Simulation summary

* OH-terminated m-HfO2(-111) (terminal OH: 2.3 nm⁻², bridging OH: 2.3 nm⁻²), surface O atom (bonded to 2 Hf, and to Zr of the adsorbate; accepting an H bond from O; 0.7 Å below the adsorbate-free surface's top heavy atom) beside reacted ZrCl4 (split into Cl3Zr (on Hf and O) and Cl (on Hf)), surface coverage 0.76 nm⁻²: r2SCAN+rVV10 (remark: other products may be lower) shortest O–Hf bond length 2.11 Å, longest O-Hf bond distance 2.22 Å, d(O–Zr_ads) 2.01 Å, H-to-acceptor distance in the hydrogen bond received from oxygen 1.67 Å